Simulation summary

At the PBEsol on HSE06 geometries level, gallium-site silicon complexed with gallium-site lithium in hexagonal GaN (charge 0, spin 1/2, about Cs symmetry, nucleus: N with 4 Ga at 1.95 Å, 3.0 Å from the atom with the most spin) shows a ¹⁴N isotropic hyperfine coupling constant of 2.70 MHz, a nitrogen-14 anisotropic hyperfine parameter (A∥ − a)/2 of 2.75 MHz, a ¹⁴N NQCC of 0.28 MHz and a Voronoi spin population of the atom of 0.051 electrons. At the rev-vdW-DF2 level, Mo-substitutional Pt in freestanding ML 2H-MoS2 (remark: such values missed their lab check) shows a (+1/0) charge transition level above the VBM of 0.29 eV and a (+1/0) charge transition level below the CBM of 1.44 eV. According to HSE06 hybrid DFT, oxygen-site nitrogen complexed with oxygen-site nitrogen in A-La2O3 (charge +2, spin 1, on the O site with 6 La at a mean 2.73 Å and the O site with 4 La at a mean 2.39 Å, about Cs symmetry, nucleus: La with 6 O at 2.31 to 2.86 Å and 1 N at 2.70 Å, 2.7 Å from the atom with the most spin, mean of 2 alike) (remark: the isotropic part lacks core polarization) has a smallest-magnitude principal value of the HFC tensor A(¹³⁹La) of 25.7 MHz, an intermediate-magnitude principal value of the ¹³⁹La hyperfine tensor of 28.2 MHz and a largest-magnitude principal value of the ¹³⁹La hyperfine tensor of 48.2 MHz. According to scalar-relativistic ωB97M-V, a neutral Os atom interacting with a neutral Tl atom in vacuum (ΔE = E_pair − ΣE_atom, lowest electronic state identified) (remark: not checked against measurements; lacks spin-orbit coupling, which matters here) has an interaction energy ΔE_int at 2 Å of 3.359 eV, an interaction energy ΔE_int at 2.2 Å of 0.087 eV and an interaction energy ΔE_int at 2.4 Å of -1.276 eV. At the collision-limit rate theory on ωB97M-V//ωB97X-D3(BJ) level, CoCl2(g) + CH3CH(CH3)OH(g) → Co(CH3CH(CH3)O)Cl(g) + HCl(g) (remark: this method missed its lab check on rates; no saddle was found, and the real rate may be far lower) shows a decadic logarithm of an upper limit on the probability that a collision results in reaction at 100 °C in the high-pressure limit of -8.3, a decadic logarithm of an upper limit on the probability that a collision results in reaction at 200 °C in the high-pressure limit of -6.7, a decadic logarithm of an upper limit on the probability that a collision results in reaction at 300 °C in the high-pressure limit of -5.6 and a decadic logarithm of an upper limit on the probability that a collision results in reaction at 400 °C in the high-pressure limit of -4.8. At the r2SCAN meta-GGA level, diffusion of interstitial niobium in orthorhombic ZrSi2 in Cmcm, orthorhombic (axis convention c < a < b) (remark: not checked against measurements) shows an Em along [100] of 1.93 eV, a migration barrier within the (010) plane of 2.06 eV, an upper-bound activation energy for migration in three dimensions of 4.50 eV and a formation energy of the highest transition state for Nb migration, referenced to bulk Nb of 4.36 eV. According to LAK on r2SCAN geometries, a Ga atom (bonded to 4 O; 2.80 Å from the defect) at an O vacancy (charge 0; the missing O was bonded to 3 In and 1 Ga; nearest metals In at 1.7 Å, In at 2.3 Å, Ga at 2.5 Å, Ga at 2.8 Å and In at 2.8 Å) in amorphous indium gallium zinc oxide with an atomic ratio of In:Ga:Zn = 2:3:1 (remark: such values missed their lab check; a learned potential made the glass; the sign means little, as η is near 1) has a nuclear quadrupole coupling constant C_Q of ⁷¹Ga of 20.3 MHz. According to DFT (PBEsol), the band of the Si-O stretch of OH bonded to Si (mixed with the motion of the slab's own bonds; bend of OH bonded to Si; 2 modes per cell) at the reacting site before the step O-SiMe3* + ZnEt2 → O-ZnEt* + SiMe3Et (earlier: SiMe3(NMe2) binds at O-H and loses NMe2 as HNMe2) on α-cristobalite SiO2(101) surface with 4.9 single silanol groups per nm² (in-plane cell area of 1.6 nm²) (remark: not checked against measurements) has an infrared band strength per cell for out-of-plane polarisation of 2.8 km/mol. At the r2SCAN on HSE06 geometries level, phosphorus-site sulfur complexed with phosphorus-site oxygen in ZB InP (spin-1/2 center with charge +1, near-Cs symmetry) (remark: this charge is never the stable one) shows a total indium spin population of 0.45 electrons, a total oxygen spin population of 0.10 electrons, a total phosphorus spin population of 0.42 electrons and a total sulfur spin population of 0.03 electrons. According to r2SCAN+rVV10 on r2SCAN geometries, (100) cleavage through a layer of substitutional Pd on Cu sites in cubic Cu in Fm-3m, cubic (3.92 Pd atoms/nm² (1 per 4 primitive surface cells), charge-neutral supercell, cleaved between atomic layers 1.79 Å apart) (remark: the same calculation in r2SCAN missed its lab check) has a segregation energy per Pd atom from the bulk to the relaxed fracture surface (negative for an embrittler) of -0.09 eV and a relative change in relaxed W_sep vs. the pure crystal of -1.4 %. At the r2SCAN meta-GGA level, Ga on Hf's site near the interface of amorphous HfO2 on amorphous InGa3Zn2O8 (0.8 Å into the amorphous HfO2 from interface 2, at a site bonded to 6 O, Fermi level at the VBM of amorphous InGa3Zn2O8, against α-Ga and hcp Hf) (remark: one site in one model; not checked against measurements) shows a formation energy of the +1 charge state of 6.31 eV and a formation energy of the -1 charge state of 6.90 eV. According to r2SCAN+rVV10 on rev-vdW-DF2 geometries, an ordered monolayer of the alkyne C10H18 (R-C≡CH → RCC* + ½ H2, R = octyl) on bare NiAl(110) surface (surface density 4.33 molecules per nm², 1 in each cell) (remark: not checked against measurements) has a monolayer formation energy per molecule from the uncoated substrate and the vapor (negative values favorable) of -2.11 eV and a φ (uncoated substrate) of 4.90 eV.